* ordered WSe1.25S0.75 (Cm, #8): DFT-LDA computed energy band gap 0.79 eV